{"formula": "Zr5C4N", "sg": "Immm", "case": "(010) surface, 9.3 Å film", "xc": "GGA-PBEsol", "surface energy γ [J/m²]": 1.78}
{"formula": "tantalum gallium nitride Ta4Ga2N", "sg": "Pbam", "case": "(100) slab, 3.6 Å film", "xc": "HSE12s", "remark": "doubtful: it includes the strain energy of another functional's geometry", "surface energy γ [J/m²]": 2.64}
{"formula": "La-Rh-Ga compound LaRhGa", "sg": "P4/nmm", "case": "(100) slab, 4.3 Å film", "xc": "r²SCAN", "surface energy γ [J/m²]": 1.06}
{"formula": "Ag-Cu-Zn compound Ag2CuZn3", "sg": "Cmmm", "case": "(010) slab, 6.3 Å film", "xc": "r²SCAN", "surface energy γ [J/m²]": 1.21}
{"formula": "calcium indium oxide Ca4In2O", "sg": "I41/amd", "case": "(001) slab, 6.8 Å film", "xc": "GGA-PBEsol", "surface energy γ [J/m²]": 0.75}
{"formula": "Nb2MoGa2", "sg": "P4/mbm", "case": "(101) surface, 9.3 Å film", "xc": "r²SCAN", "surface energy γ [J/m²]": 2.47}
{"formula": "Co-Ni compound Co5Ni2", "sg": "C2/m", "case": "(001) slab, 10.8 Å film", "xc": "r²SCAN", "surface energy γ [J/m²]": 2.66}
{"formula": "In2GaNSb2", "sg": "P3m1", "case": "(11-20) surface, 8.2 Å film", "xc": "r²SCAN", "surface energy γ [J/m²]": 0.18}
{"formula": "Ta2MoO6", "sg": "P42/mnm", "case": "(001) surface, 8.5 Å film", "xc": "SCAN+rVV10", "remark": "doubtful: it includes the strain energy of another functional's geometry", "surface energy γ [J/m²]": 2.49}
{"formula": "(010)-oriented Bi3SeS3 surface", "sg": "P21/m", "case": "9.6 Å film", "xc": "rev-vdW-DF2", "remark": "doubtful: it includes the strain energy of another functional's geometry", "surface energy γ [J/m²]": 0.37}
{"formula": "beryllium cadmium oxide BeCdO2", "sg": "I-42d", "case": "(110) slab, 9.8 Å film", "xc": "PET-OMat-S+D3(BJ) (machine-learned potential)", "surface energy γ [J/m²]": 1.25}
{"formula": "Au-Pd-Sn compound Au2PdSn", "sg": "I-4m2", "case": "(100) slab, 8.2 Å film", "xc": "LDA", "remark": "doubtful: it includes the strain energy of another functional's geometry", "surface energy γ [J/m²]": 1.22}